Calculations on Ge3HfO8 in Cmmm, orthorhombic with rev-vdW-DF2 yield a calculated minimum direct band gap of 1.899 eV.